Calculated properties

According to r²SCAN, pseudowollastonite-type SrGeO3 (space group C2/c) has a net magnetization of 0.00 μB/atom. According to r2SCAN+rVV10, the (10-10) surface of KBaPdTaO6 (space group P63mc) has a surface energy of 1.40 J m⁻².